Crystal; Space group; Case; Theory; Remark; Result
La2PtCuZn4; Amm2, #38; -; optB86b-vdW; doubtful: it includes the strain energy of another functional's geometry; E_form -0.52 eV/atom
BeZn4S3Se2; R3m, #160; -; PBEsol+D3(BJ); -; calculated bandgap 1.72 eV
NaIrSSe; R3m, #160; -; r²SCAN; -; CBM effective mass 0.29 m0
Ca4SbTe2Cl; I4/mmm; -; HSE; -; calculated bandgap 1.97 eV
Nb2Se5; C2/m, #12; -; GGA-PBEsol; -; minimum optical phonon frequency ω_min at the Γ point (imaginary modes negative) -54.12 cm-1
Al7P6As; R3m, #160; -; optB86b-vdW; doubtful: it includes the strain energy of another functional's geometry; E_form -0.63 eV/atom
Na2HgSnSe3S; P1, #1; -; r²SCAN; -; average volume per atom 29.8 A^3/atom
Mg2InSbO6; R3, #146; -; PET-OMat-S (machine-learned potential); -; "GH 75.51 GPa; VRH Young's modulus 193.2 GPa; second-order elastic constant C11 260.1 GPa; second-order elastic constant C12 106.2 GPa; second-order elastic constant C13 88.66 GPa; second-order elastic constant C33 231.8 GPa"
MgIn4GaO8; R3m, #160; -; GGA-PBEsol; -; average volume per atom 12.9 A^3/atom
AuAg4In3; P-6m2, #187; -; HSEsol; -; average volume per atom 19.8 A^3/atom
ScInN2; R-3m, #166; at 3 GPa; revTPSS; -; average volume per atom 12.0 A^3/atom
Ga2NP; R3m, #160; -; HSE; -; average volume per atom 15.6 A^3/atom
PH2F3; Cmcm, #63; -; GLLB-SC; -; calculated bandgap 10.84 eV
Ti2Hf5C7; R3m; -; HSE; -; minimum optical phonon frequency ω_min at the Γ point (imaginary modes negative) 43.08 cm-1
BiSbOSe2; Cmc21; -; GGA-PBEsol; -; CBM effective mass 0.28 m0
AgHgPO4; Pc, #7; -; LDA; doubtful: it includes the strain energy of another functional's geometry; E_form -1.45 eV/atom
ZnTa3B8; P6/mmm, #191; -; r2SCAN+SOC; -; average volume per atom 9.2 A^3/atom
Cd2SnSiAs4; I-4, #82; -; r²SCAN; -; CBM effective mass 0.04 m0
Ti6CO2; P-31m; -; MACE-MPA-0 (machine-learned potential); -; minimum optical phonon frequency ω_min at the Γ point (imaginary modes negative) 156.7 cm-1
GaSbSe; Pm, #6; -; r2SCAN+D3(BJ); -; max. Γ phonon freq. (computed cell) 268.2 cm-1
PdNi5; P-6m2; -; HSE; -; total magnetic moment per atom 0.82 μB/atom
In4Al2PSb5; P3m1; -3% biaxial strain in the (0001) plane; r²SCAN; -; average volume per atom 30.2 A^3/atom
CdHgZn2S4; I-4, #82; -; HSE; -; calculated bandgap 2.06 eV
InGa2AlO6; R-3; at 10 GPa; HSE06+BSE; -; n(589 nm) with excitonic effects 1.976
HfNiCuIn; F-43m, #216; -; MS1; -; average volume per atom 15.3 A^3/atom
NiRhAl2; Fm-3m, #225; -; LDA; -; average volume per atom 12.3 A^3/atom
Ba2GaVO6; Fm-3m, #225; -; r²SCAN; -; "mass density 6.626 g/cm3; average nearest-neighbor distance 2.099 angstrom; lattice parameter a 7.897 angstrom; V-site bond length averaged over the 6 nearest neighbours 1.910 angstrom"
Mg2AgInS4; I-42m, #121; -; r2SCAN+D4; -; hole effective mass mh* harmonically averaged over directions 0.637 m0
AsTeBr; P63mc; on the lattice of AsSeBr; LDA (VWN); -; calculated direct band gap 0.865 eV
NiAg4Al5; P4/mmm, #123; -; PET-OMat-S (machine-learned potential); doubtful: the cell is unstable against strain in DFT; compression modulus 94 GPa
Zr3Sc2Zn; P4/mmm, #123; -; PET-OMat-S (machine-learned potential); -; E_form -0.06 eV/atom
Pd2SO; Fmmm, #69; -; PET-OMAD-S (machine-learned potential); -; "GH 21.61 GPa; VRH Young's modulus 61.26 GPa; max. Γ phonon freq. (computed cell) 481.3 cm-1; mixing enthalpy with respect to P42/mmc PdO and P42/mmc PdS 74.09 meV per atom; VRH Poisson's ratio 0.417; longitudinal wave speed cL in a polycrystal 4.602 km/s"